Formula & Symmetry & Functional & EFG V$_{zz}$ (La) [×10²¹ V/m²] & EFG asymmetry parameter η at the La site & Modulus of the lanthanum nuclear quadrupole coupling e²Qq/h [MHz] & max. NQR freq. (La) [MHz] & EFG V$_{zz}$ (In) [×10²¹ V/m²] & EFG asymmetry parameter η at the In site \\
\hline
intermetallic La$_{2}$Ag$_{4}$InAl$_{3}$ & P-4m2 & r2SCAN & 5.46 & 0.10 & 27.2 & 5.82 & -6.36 & 0.00 \\